First-principles data

DFT-PBE run on hexagonal close-packed Zr, (10-10) face, 13.8 Å thick film (remark: doubtful: it includes the strain energy of another functional's geometry) finished: surface energy = 1.7 J/m2 [measured: Zr (α (hcp), P63/mmc): mean surface energy 1.9 J/m²]
DFT-PBEsol run on O4SiTi (Cmmm) (remark: doubtful) finished: lowest optical phonon at the zone centre (negative if imaginary) = 109.4 cm⁻¹, mean electronic relative permittivity = 5.744, long-wavelength refractive index (mean over directions) = 2.397
PBE+D3(BJ) run on Ga5InSe6 (Cm), freestanding sheet, 2-layer-thick film finished: cleavage energy = 0.3 J/m2
DFT-r2SCAN run on In4NPAs2 (P1) finished: theoretical gap between filled and empty levels = 0.051 eV